| compound | symmetry | theory | states at the Fermi level [per eV per atom] |
|---|---|---|---|
| tetragonal Pt15AgZn4 | P4/mmm | r2SCAN meta-GGA | 0.82 |
| hexagonal In3Te | P63/mmc | r2SCAN+rVV10 | 0.38 |